Computed values

compound, space group, functional, average electron effective mass [m_e]
Ba2PbTiO6, #225, "r²SCAN, without spin-orbit coupling, over all directions", 0.38
germanium selenide (GeSe), #156, "HSE06 with spin-orbit coupling where it matters, over all directions", 0.28